Simulation summary

## α-TiNI (Pmmn)
HSE06 results
calculated smallest direct gap: 0.54 eV

## Mg₂GePBr₅ (P3m1)
HSE06 results
calculated smallest direct gap: 2.52 eV

## MgPb₂TeO₆ (R-3)
HSE06 results
calculated smallest direct gap: 4.35 eV
mass per unit volume: 8.64 g/cm3
formation energy ΔEcp relative to the most competing phases: 21 meV/atom

## LuBaRbF₆ (P312)
HSE06 results
calculated smallest direct gap: 8.28 eV

## KAsO₂ (Pbcm)
HSE06 results
calculated smallest direct gap: 5.15 eV

## YCsO₂ (R-3m)
HSE06 results
calculated smallest direct gap: 4.18 eV

## Ga₂BeO₄ (P-3m1)
HSE06 results
calculated smallest direct gap: 5.04 eV

## NbTaO₂Cl₄ (P-1)
r2SCAN+rVV10 results
calculated smallest direct gap: 0.94 eV